First-principles data

At the DFT (PBEsol) level, Na3LiO2 (space group Pn-3m) shows a maximum zone-centre phonon frequency ω_max of the modelled cell of 400.3 cm-1.
At the DFT (PBEsol) level, Ge2STe (space group R3m) shows a calculated smallest direct gap of 0.369 eV.